Computed values

gas-phase reaction GeH2F2 → GeHF2 + H by a collision-limit estimate on ωB97M-V//PBE0-D3(BJ) (remark: not checked against measurements) → log10 of an upper bound on the high-pressure rate constant in s⁻¹ (200 °C) -20.9, log10 of an upper bound on the high-pressure rate constant in s⁻¹ (300 °C) -14.3, log10 of an upper bound on the high-pressure rate constant in s⁻¹ (400 °C) -9.6
gas-phase reaction PdCl → Pd + Cl by a collision-limit estimate on ωB97M-V//PBE0-D3(BJ) (remark: not checked against measurements) → log10 of an upper bound on the high-pressure rate constant in s⁻¹ (200 °C) -16.0, log10 of an upper bound on the high-pressure rate constant in s⁻¹ (300 °C) -10.8, log10 of an upper bound on the high-pressure rate constant in s⁻¹ (400 °C) -7.1
gas-phase reaction Zr(NMe2)3(O2CH) → Zr(NMe2)3 + O2CH by a collision-limit estimate on PBE0-D3(BJ) (remark: not checked against measurements; the functionals disagree widely) → log10 of an upper bound on the high-pressure rate constant in s⁻¹ (200 °C) -38.3, log10 of an upper bound on the high-pressure rate constant in s⁻¹ (300 °C) -28.3, log10 of an upper bound on the high-pressure rate constant in s⁻¹ (400 °C) -21.2
gas-phase reaction In(NiPr2)3 → In(NiPr2)2 + NiPr2 by a collision-limit estimate on PBE0-D3(BJ) (remark: not checked against measurements) → log10 of an upper bound on the high-pressure rate constant in s⁻¹ (200 °C) -1.4, log10 of an upper bound on the high-pressure rate constant in s⁻¹ (300 °C) 2.5, log10 of an upper bound on the high-pressure rate constant in s⁻¹ (400 °C) 5.3
the gas-phase reaction InMe2(OtBu) → InMe(OtBu) + Me by a collision-limit estimate on r2SCAN-D4//PBE0-D3(BJ) (remark: not checked against measurements) → log10 of an upper bound on the high-pressure rate constant in s⁻¹ (200 °C) -7.0, log10 of an upper bound on the high-pressure rate constant in s⁻¹ (300 °C) -2.6, log10 of an upper bound on the high-pressure rate constant in s⁻¹ (400 °C) 0.4
gas-phase reaction Mg(acac)2(NMe3) → Mg(acac)2 + NMe3, acac: acetylacetonato by a collision-limit estimate on PBE0-D3(BJ) (remark: not checked against measurements) → log10 of an upper bound on the high-pressure rate constant in s⁻¹ (200 °C) 11.4, log10 of an upper bound on the high-pressure rate constant in s⁻¹ (300 °C) 12.6
gas-phase reaction GaF3(OMe2) → GaF3 + Me2O by a collision-limit estimate on ωB97M(2)//PBE0-D3(BJ) (remark: not checked against measurements) → log10 of an upper bound on the high-pressure rate constant in s⁻¹ (200 °C) 3.5, log10 of an upper bound on the high-pressure rate constant in s⁻¹ (300 °C) 6.0, log10 of an upper bound on the high-pressure rate constant in s⁻¹ (400 °C) 7.6
gas-phase reaction [Mg(nPr)2]2 → 2 Mg(nPr)2 by a collision-limit estimate on ωB97M(2)//PBE0-D3(BJ) (remark: not checked against measurements) → log10 of an upper bound on the high-pressure rate constant in s⁻¹ (200 °C) 7.9, log10 of an upper bound on the high-pressure rate constant in s⁻¹ (300 °C) 10.1, log10 of an upper bound on the high-pressure rate constant in s⁻¹ (400 °C) 11.6
gas-phase reaction InMe2(hfac) → InMe2 + hfac, hfac: hexafluoroacetylacetonato by a collision-limit estimate on r2SCAN-D4//PBE0-D3(BJ) (remark: not checked against measurements) → log10 of an upper bound on the high-pressure rate constant in s⁻¹ (200 °C) -26.3, log10 of an upper bound on the high-pressure rate constant in s⁻¹ (300 °C) -18.1, log10 of an upper bound on the high-pressure rate constant in s⁻¹ (400 °C) -12.4
gas-phase reaction PH2(NH2) → PH2 + NH2 by a collision-limit estimate on r2SCAN-D4//PBE0-D3(BJ) (remark: not checked against measurements) → log10 of an upper bound on the high-pressure rate constant in s⁻¹ (200 °C) -14.7, log10 of an upper bound on the high-pressure rate constant in s⁻¹ (300 °C) -9.1, log10 of an upper bound on the high-pressure rate constant in s⁻¹ (400 °C) -5.1
gas-phase reaction Nb(NtBu)(OMe)3 → Nb(NtBu)(OMe)2 + OMe by a collision-limit estimate on ωB97M(2)//PBE0-D3(BJ) (remark: not checked against measurements) → log10 of an upper bound on the high-pressure rate constant in s⁻¹ (200 °C) -28.7, log10 of an upper bound on the high-pressure rate constant in s⁻¹ (300 °C) -20.2, log10 of an upper bound on the high-pressure rate constant in s⁻¹ (400 °C) -14.1
gas-phase reaction InH2(hmds) → InH2 + hmds, hmds: bis(trimethylsilyl)amido by a collision-limit estimate on ωB97M-V//PBE0-D3(BJ) (remark: not checked against measurements) → log10 of an upper bound on the high-pressure rate constant in s⁻¹ (200 °C) -18.9, log10 of an upper bound on the high-pressure rate constant in s⁻¹ (300 °C) -12.2, log10 of an upper bound on the high-pressure rate constant in s⁻¹ (400 °C) -7.6